Calculated properties

We ran r2SCAN meta-GGA on a neutral Al-site vacancy (VAl) in tetragonal TiAl3 (I4/mmm, #139) (Wyckoff position 4e at (0, 0, 0.44), Al-rich limit) and found that its defect formation energy is 2.0 eV.
When a neutral Ba vacancy in Ba2BiTaO6 (C2/m) (Ba-rich) is calculated with r2SCAN meta-GGA, the defect formation energy is 6.8 eV.
When a neutral Zn-site vacancy (VZn) in tetragonal BaLa2ZnS5 (I4/mcm, #140) (Zn-rich growth conditions) is calculated with r2SCAN meta-GGA, the defect formation energy is 3.1 eV.
When a neutral Ba-site vacancy (VBa) in tetragonal BaCrS2 (P4/nmm, #129) (Ba-rich growth conditions) is calculated with r2SCAN meta-GGA, the defect formation energy is 4.2 eV.